DFT results

r2SCAN meta-GGA run on indium in place of an molybdenum atom in amorphous MoN, arithmetic mean over sites (remark: not checked against measurements; a learned potential made the glass; only 2 sites gave a value; sites were chosen for an easy hop of the host's atom) finished: E_b(solute–V_Mo), neighbouring pair, positive for attraction = 1.18 eV